1. α-cristobalite SiO2(101) with 4.9 single silanols per nm², reaction Mg-O-H* + GaMe3 → Mg-O-GaMe2* + CH4 (next cycle's ligand exchange; following O-H* + MgCp2 → O-Mg(C5H5)* + CpH and then O-Mg(C5H5)* + H2O → O-Mg(OH)* + CpH; the grafted Mg is bonded to two O and one OH of the surface), 1.63 nm² cell: r2SCAN+rVV10 (remark: this method missed its lab check on barriers; a higher saddle may lie on the way; the starting surface has a lower form) energy barrier relative to the adsorbed reactants 1.32 eV, saddle-point energy relative to the reactant asymptote 0.01 eV, reverse activation barrier E_a,r with respect to the adsorbed products 1.36 eV